Computed values

We ran PBEsol on Ag2AlTi [Cmcm, #63] and found that its formation energy is -0.11 eV/atom.
When CdLi2SSeSiTe2 [Cm, #8] is calculated with r2SCAN, the mean distance from Se to its 4 nearest neighbours is 2.542 Å and the mean distance from S to its 4 nearest neighbours is 2.418 Å.